Calculated properties

Task: estimate the r²SCAN+rVV10 result for NO adsorbed on bare rutile SnO2(110) (coverage 0.78 per nm², intact) (remark: a self-trapped state could be lower; the gap nearly closes, so it's sensitive to the cell and method).
Answer: shortest N(adsorbate)-O(surface) bond length 1.56 angstrom and largest-magnitude change in N-O bond length on adsorption (signed) -0.009 angstrom

Task: estimate the r2SCAN meta-GGA result for a near-interface Si vacancy in Si2N2O/Si(001) (5.2 Å into the Si from interface 1, at a site bonded to 4 Si, Fermi level at the VBM of Si, against Si) (remark: one site in one model; a nearby site is lower; a lower state of another sort isn't counted; not checked against measurements).
Answer: formation energy of the defect with charge q = +1 3.45 eV, formation energy of the defect with charge q = -1 3.83 eV and formation energy of the defect with charge q = -2 4.74 eV

Q: What does rev-vdW-DF2 give for the reaction TiI2* → TiI* + I* on Si/Ti-terminated Ti5Si3(0001)?
A: The TS Ti···I distance (bond cleavage) is 2.92 angstrom, the magnitude of the imaginary frequency at the transition state in the rigid-slab approximation is 15 cm⁻¹, the net adsorbate charge at the transition state from Bader analysis is -0.02 e and the ZPE correction to the forward barrier is 0.00 eV.

Q: What does RPBE + harmonic transition-state theory on rescaled rev-vdW-DF2 geometries and vibrations give for in-diffusion of P at Mo/Si-terminated tetragonal MoSi2(110) (1.9 P atoms/nm², from its most stable site on the surface to that 2.15 to 4.3 Å deep) (remark: not checked against measurements; a lower route may have been missed; the saddle leads to a state with a displaced host atom)?
A: The log₁₀(k/s⁻¹) at 200 °C is -60.9, the log₁₀(k/s⁻¹) at 300 °C is -48.1 and the log₁₀(k/s⁻¹) at 400 °C is -39.1.

Q: What does harmonic transition-state theory on RPBE//rev-vdW-DF2 give for NH3(ads) → NH2(ads) + H(ads) on Ir(211) at a CH2CHCH2 precoverage of 1.8 nm⁻² (1.09 nm² cell) (remark: any barrier to entering the layer is left out)?
A: The decadic logarithm of the reactive sticking coefficient at 300 °C in the absence of blocking by the layer is -5.3.

Q: What does HSE06 on r²SCAN geometries give for an O atom (bonded to 2 Ga and 1 Zn; 3.45 Å from the defect) at interstitial H (charge +1; as a hydroxyl; nearest metals Zn at 2.5 Å, Ga at 2.5 Å, Zn at 2.6 Å, Zn at 2.9 Å and Zn at 3.1 Å) in a-Ga-Zn-O (cation ratio Ga:Zn = 1:2) (remark: such values missed their lab check; a learned potential made the glass)?
A: The NQCC C_Q for ¹⁷O is 5.18 MHz.

Task: estimate the r²SCAN on r²SCAN+rVV10 geometries result for one HCl molecule in non-crystalline GeS2 (at one cell's bottleneck, centred 2.56 Å from the nearest atom of the undisturbed glass, closest contact H to S 1.97 Å) (remark: not checked against measurements; a learned potential made the glass; for the intact gas, which may also react with the glass).
Answer: permeation barrier (highest point on the lowest-barrier path through the glass, relative to the free gas) 0.85 eV and diffusion barrier (highest point on the lowest-barrier path through the glass, relative to the lowest-energy site) 1.04 eV

Q: What does r²SCAN+rVV10 give for an F atom (bonded to Si of the surface) of adsorbed atomic F on amorphous SiO2 with 4.1 OH per nm² (coverage 0.69 per nm²) (remark: one small patch, and a learned potential made the glass; the surface is metastable, as it has a lower form; a bond of the surface opens)?
A: The bond length between adsorbate F and surface Si is 1.59 angstrom and the height above the topmost non-hydrogen atom of the adsorbate-free surface is 0.4 angstrom.

Task: estimate the PBEsol ΔSCF on r²SCAN+rVV10 geometries result for a surface O atom (bonded to Zn, and to Hf of the adsorbate; accepting an H bond from O; 0.6 Å above the adsorbate-free surface's top heavy atom) beside intact adsorbed HfCl4 on hydroxylated wurtzite ZnO(0001), with 5.6 bridging OH per nm² (coverage 0.92 per nm²) (remark: its lab check passed, but had no case like this; the slab has an unscreened polarization field; the slab's own field lowers the top's lines by roughly 0.2 eV against the substrate's; a bond of the surface opens).
Answer: O 1s binding energy (referenced to the vacuum level of the adsorbate-free surface, calibrated to one measured line) 533.52 eV and O 1s binding energy shift relative to the substrate peak -0.01 eV

Task: estimate the rev-vdW-DF2 result for the reaction Rh(acac)(cod)* → Rh(acac)* + cod* on Rh(211) precovered with 5.6 CH3 per nm² (1.78 nm² cell, acac: acetylacetonate, cod: 1,5-cyclooctadiene) (remark: this method missed its lab check on clean surfaces' barriers; the layer rearranges into a higher form than its reference, and a lower one may exist; a lower path may have been missed; DFT didn't follow the whole path).
Answer: activation energy (E_a) relative to the adsorbed reactant state 2.95 eV and TS energy vs. gas-phase reactant 1.98 eV

Task: estimate the PBEsol ΔSCF on r²SCAN+rVV10 geometries result for an Al atom (in C3H8AlO2; bonded to 2 O, and to 2 O of the surface) of the adsorbed product of the step O-AlMe(OiPr)* + H2O → O-Al(OH)(OiPr)* + CH4 (earlier: AlMe2(OiPr) monomer binds at O-H and loses Me as CH4) on hydroxylated monoclinic HfO2(-111), with 2.3 terminal OH and 2.3 bridging OH per nm² (coverage 0.76 per nm²) (remark: its lab check passed, but had no case like this; its calibration, in a metal, may not carry over; the product may have lower forms).
Answer: Al 2p3/2 binding energy (referenced to the vacuum level of the adsorbate-free surface, calibrated to one measured line) 78.80 eV

Q: What does HSE06 on r²SCAN geometries give for a Zn atom (bonded to 4 O at 1.93 to 2.04 Å) in In-Ga-Zn oxide (amorphous, 1:3:6 metal atomic ratio) (defect-free, quenched sample 6) (remark: such values missed their lab check; a learned potential made the glass)?
A: The QCC C_Q for Zn-67 is 17.8 MHz.

Q: What does optB88-vdW//rev-vdW-DF2 give for the dissociation of adsorbed SiCl2 into adsorbed SiCl and Cl on Co/Si-terminated CoSi(100) with 10.2 preadsorbed O atoms per nm² (1.17 nm² cell) (remark: the same calculation in rev-vdW-DF2 missed its lab check on clean surfaces' barriers; the surface itself rearranges; the layer rearranges into a lower form than its reference; the saddle has no imaginary mode on a rigid slab; counts from the reactant's rearranged layer; may include a further rebuilding of the surface; the top lies below the separated reactants or products)?
A: The activation energy (E_a) relative to the adsorbed reactant state is -0.01 eV.

Task: estimate the G0W0@ωB97X-D3(BJ)//ωB97X-D3(BJ) result for gaseous MnI(CO)4 (name: tetracarbonyliodomanganese) (remark: not checked against measurements).
Answer: binding energy of occupied level 7 counted down from the HOMO, degenerate levels counted once 15.0 eV, binding energy of occupied level 8 counted down from the HOMO, degenerate levels counted once 15.2 eV, binding energy of occupied level 9 counted down from the HOMO, degenerate levels counted once 15.4 eV, binding energy of occupied level 10 counted down from the HOMO, degenerate levels counted once 16.4 eV, binding energy of occupied level 11 counted down from the HOMO, degenerate levels counted once 16.8 eV and binding energy of occupied level 12 counted down from the HOMO, degenerate levels counted once 17.3 eV

Task: estimate the r²SCAN+rVV10 result for the head-to-tail 90° domain wall on (011) in polar orthorhombic (Pca21) Hf0.5Zr0.5O2 (a twin that exchanges b and c, by the operation (a,c,-b), cations ordered in planes that alternate along a).
Answer: Hf mean bond length (domain interior) 2.144 angstrom, Zr mean bond length (domain interior) 2.159 angstrom, average hafnium bond length at the domain wall 2.168 angstrom, average zirconium bond length at the domain wall 2.162 angstrom, mean Zr bond length at the transition state for domain-wall motion 2.183 angstrom and mean Hf bond length at the transition state for domain-wall motion 2.178 angstrom

Q: What does ωB97X-D3(BJ) give for the TaF5 + CH3CH2OH → Ta(CH3CH2O)F4 + HF TS (protolysis, gas phase) (singlet path)?
A: The abs(ν_imag) is 266 cm⁻¹ and the overall charge on the first reactant's atoms by Hirshfeld (stockholder) partitioning is -0.10 e.